DFT results

Crystal & Space group & Theory & Maximum ρλ over the transport axes [×10⁻¹⁶ Ω m²] \\
\hline
Y2MgPd5Zn2 & P4/mbm & DFT (r2SCAN) & 23.5 \\
Ni3 Pt2 Ta2 & C2/m & DFT (r2SCAN) & 30.1 \\